DFT results

| Compound | Space group | Theory | Θ_D (elastic) [K] |
|---|---|---|---|
| Mo4 Nb1 Ti1 | Cmmm | DFT-PBEsol | 443.2 |
| Cd1 Hg6 S6 Se1 | Imm2 | DFT-PBEsol | 166.9 |
| Cs4Pd2TeSe3 | Pm | DFT-r2SCAN | 141.8 |
| Ir1 Sc1 Ti1 | Pnma | DFT-PBEsol | 270.4 |
| In1 La3 Pt3 Sn2 | Amm2 | DFT-PBEsol | 247.0 |
| LaPtGe2 | Cmcm | DFT-r2SCAN | 269.9 |
| As2 Ca2 Pt1 | C2/m | DFT-PBEsol | 264.2 |
| Al3 Au4 Ti4 Tl1 | P-43m | DFT-r2SCAN | 304.9 |